SrScPO (Pmc21) | DFT-r2SCAN | computed band gap 1.70 eV
PbZrV2O8 (P-3m1) | DFT-r2SCAN | computed band gap 3.45 eV
AgMgO2 (Cmmm) | DFT-r2SCAN | computed band gap 0.00 eV
RaReO4 (I4_1/a) | DFT-HSE06 | computed band gap 2.10 eV
ZnAl2GeN4 (I-42m) | DFT-HSE06 | computed band gap 4.23 eV
CaNi5Ge3 (P4/mbm) | DFT-HSE06 | computed band gap 0.00 eV
La3Mg2Ga (P-3m1) | DFT-r2SCAN | computed band gap 0.00 eV
Ac2H2SeS (P-3m1) | DFT-HSE06 | computed band gap 3.27 eV
CaMg2Cu2Sn2 (R-3m) | DFT-HSE06 | computed band gap 0.00 eV
CsRb2Ag2Cl7 (I4/mmm) | r²SCAN+rVV10 | computed band gap 0.00 eV
YMnInS3 (Pnma) | DFT-HSE06 | computed band gap 2.12 eV
C38H18O12S2 (P-1) | DFT-HSE06 | computed band gap 2.41 eV
CeCmV2O8 (I-4m2) | DFT-HSE06 | computed band gap 1.86 eV
YbHgPb (P6_3/mmc) | DFT-HSE06 | computed band gap 0.00 eV
Pb2Mn2CrO9 (P-1) | DFT-HSE06 | computed band gap 2.68 eV
Ca2AuP (R-3m) | DFT-HSE06 | computed band gap 0.51 eV